Calculated properties

## single Pd atom on suspended h-BN monolayer with a tetravacancy centred on one N whose 6 edge atoms are each terminated by one H, at its adsorption site
r2SCAN+rVV10 results
minimum Pd–H separation: 2.14 angstrom